Simulation summary

Crystal	Space group	System	Method	Net moment [μB/atom]
FeCrO4	-	sheet, +3% uniaxial strain in its plane, at right angles to a shortest lattice vector	GGA-PBEsol	0.7
LuTiAl2O6	P4/mmm	-	r²SCAN+rVV10	0.1